(110)-oriented Fr₂NiCl₆ surface (space group Fm-3m), 14.5 Å slab; r2SCAN+rVV10; ionization potential (IP) 6.94 eV
Bi₃InSb₂Te₉, sheet; HSE06 (remark: doubtful); ionization potential (IP) 5.44 eV
Hf₃S₃Se₂Te (space group R3), sheet, 1 layer thick; HLE16 (remark: doubtful); ionization potential (IP) 6.94 eV
(100)-oriented Ca₂HfO₄ surface (space group Pbam), 11.4 Å slab; LDA; ionization potential (IP) 6.01 eV
KNa₂P, (110) film, thickness: approx. 8 Å, indexing: ordered cell, substitution: Li for outermost Na; HSE12; ionization potential (IP) 3.52 eV
(100)-oriented Mg₂Cd₃Se₂Te₃ surface (space group I-4m2), 8.9 Å slab; WC; ionization potential (IP) 5.66 eV
CuInS₂, (010) film, thickness: approx. 8 Å, indexing: ordered cell, substitution: O for outermost S; r2SCAN; ionization potential (IP) 4.79 eV
(001)-oriented ordered Ga₀.₄Al₀.₆N surface (space group I4/mmm), 10.3 Å slab; BLYP; ionization potential (IP) 4.64 eV
(010)-oriented Sr₂SiO₄ surface (space group Fddd), 10.2 Å slab; PBEsol; ionization potential (IP) 4.91 eV
K₂MgGeSe₄, (100) film, thickness: approx. 12 Å, indexing: ordered cell, substitution: S for outermost Se; vdW-DF; ionization potential (IP) 5.55 eV
(100)-oriented Sr₃SiCl₂ surface (space group Immm), 12.2 Å slab; r2SCAN+D3(BJ); ionization potential (IP) 2.27 eV
(100)-oriented Ta₂NbO₆ surface (space group P4₂/mnm), 9.9 Å slab; r2SCAN+D3(BJ); ionization potential (IP) 5.10 eV